Calculated properties

gaseous AsH(SiH3)⁺, singlet, rearranged, cation of: hydrido(silyl)arsenic; ωB97X-D3(BJ); minimum internuclear distance r_min(As–H): 1.513 Å; As–Si interatomic distance: 2.272 Å
gaseous AsH2(NH2), name: aminoarsine; ωB97X-D3(BJ); min. As-H distance (centre to ligand): 1.518 Å; maximum centre-to-ligand As–H distance: 1.529 Å; As–N interatomic distance: 1.851 Å; H–As–H interatomic angle: 92 °; smallest H–As–N bond angle: 96 °; widest angle at arsenic between As–H and As–N bonds: 101 °
gaseous AsH2(NMe2); PBE0-D3(BJ); shortest As-H bond length (center to ligand): 1.521 Å; longest As-H bond length, centre to ligand: 1.542 Å; r(As-N) between the central atom and the ligand: 1.851 Å; IAO charge on the central As: 0.36 e; net Bader charge on the As center: 1.05 e